Crystal	Case	Method	Remark	Isotropic hyperfine coupling a_iso(¹H) [MHz]	Smallest-magnitude eigenvalue of the ¹H hyperfine matrix [MHz]	Principal value of A(¹H) with the second-largest magnitude [MHz]	Strongest principal hyperfine coupling to the hydrogen-1 nucleus [MHz]
amorphous indium-zinc oxide (1:3 In:Zn)	H atom (neighbours Zn at 1.80 Å (which has 3 O), Zn at 1.81 Å (4 O); nearest O at 2.33 and 2.49 Å) at an O vacancy holding two H (charge +1; as two H on metals; the missing O was bonded to 1 In and 3 Zn; nearest metals In at 1.9 Å, Zn at 2.1 Å, Zn at 2.2 Å, Zn at 2.4 Å and In at 3.3 Å)	r2SCAN	a learned potential made the glass; the structure isn't a minimum in HSE06; this form is never the stable one in HSE06	664	661	663	666